Within r2SCAN, an In atom (with a share of the trapped electrons; neighbours O at 2.06, 2.11, 2.14 and 2.25 Å; nearest metal Ga at 2.77 Å; 1.98 Å from the defect) at an O vacancy (charge 0; the missing O was bonded to 2 In, 1 Ga and 1 Zn; nearest metals Ga at 1.5 Å, Zn at 1.8 Å, In at 2.0 Å, In at 2.5 Å and Zn at 3.3 Å) in a-InGaZnO4 cooled at a rate of 3 × 10¹² K/s (remark: such values missed their lab check, which had only other elements; a learned potential made the glass) is found to have a C_Q(¹¹⁵In) of 129 MHz and an EFG asymmetry parameter η of 0.55.